Computed values

Crystal & Symmetry & Case & Functional & Result \\
\hline
KAuH3 & I4/mmm & - & evGW0@r2SCAN & calculated minimum direct band gap 3.096 eV \\
scheelite lutetium orthoniobate & - & - & DFT-HSE06 & calculated minimum direct band gap 5.583 eV; harmonic average of the effective mass of holes over crystal directions 2.035 mₑ \\
rhombohedral LuAlB$_2$O$_6$ & R$\bar{3}$, no. 148 & (0001) biaxial strain, ε$_∥$ = +2.4%, ε$_⊥$ = 0 & DFT (LDA) & calculated minimum direct band gap 5.523 eV \\
triclinic C$_6$H$_8$Al$_2$O$_4$ & P$\bar{1}$, no. 2 & at p = 6 GPa & HSE06+D3(BJ) & calculated minimum direct band gap 4.116 eV \\
GaSnO3 & P-31m & on the lattice of AlSnO3 & DD-r2SCANH & calculated minimum direct band gap 4.581 eV \\
trigonal lithium hexafluorostannate (Li$_2$SnF$_6$) & P321, no. 150 & - & DFT-PBEsol & calculated minimum direct band gap 5.428 eV \\
SnGe3O8 & C2/m & +2% uniaxial strain along [100] & HSE06@PBE & calculated minimum direct band gap 3.090 eV \\
triclinic AlGa$_3$Sn$_4$O$_{14}$ & P1, no. 1 & - & DFT-HSE06 & calculated minimum direct band gap 3.354 eV \\
rhombohedral BiAlO3 & R3c & +2.4% uniaxial strain along [11-20], other dimensions held & DFT-HSE06 & calculated minimum direct band gap 4.143 eV; energy difference ΔE with respect to the unstrained lattice 5.375 meV/atom; uniaxial stress σ (positive in tension) 6.770 GPa \\
monoclinic carbon bisulfide (CS$_2$) & C2/c, no. 15 & - & HSE06+D3(BJ) & calculated minimum direct band gap 3.748 eV; VRH shear modulus G 3.10 GPa; VRH Young's modulus 7.92 GPa; VRH Poisson's ratio 0.276 \\
Al3BN3P & Cm & - & DFT-HSE06 & calculated minimum direct band gap 0.810 eV \\
monoclinic C$_7$H$_5$Sb & Pc, no. 7 & - & HISS+SOC & calculated minimum direct band gap 2.702 eV \\
GeTeF6 & R-3 & at 5 GPa & PBE0 & calculated minimum direct band gap 4.272 eV \\
cubic Sr$_2$HfPtO$_6$ & Fm$\bar{3}$m, no. 225 & - & DFT (LDA) & calculated minimum direct band gap 1.909 eV \\
triclinic C$_{51}$H$_{33}$Cl$_3$O$_4$S$_4$ & P1, no. 1 & - & GW (G0W0@PBEsol) & calculated minimum direct band gap 4.631 eV \\
triclinic C$_{10}$H$_6$S$_2$ & P$\bar{1}$, no. 2 & at p = 3 GPa & rVV10 & calculated minimum direct band gap 2.038 eV \\